## bare copper(111), (1-ethyl-1,4-cyclohexadiene)(ethylbenzene)ruthenium adsorbed on a full inhibitor layer of acetylacetone (enol) (bound by Hacac → C5H7O2* + ½ H2; 2.7 per nm²), less one molecule per cell,, 1.48 nm² cell
r2SCAN+rVV10 results
remark: the inhibitors move aside, over an unknown barrier
shortest distance from the molecule's C to the surface's Cu: 2.71 Å
height of the precursor's Ru above the undisturbed layer's top heavy atom: 1.0 Å
net Bader charge of the adsorbed molecule: -0.01 e